DFT results

Zr2SbO2 (space group I4/mmm) by r2SCAN => average volume per atom 15.8 Å³ per atom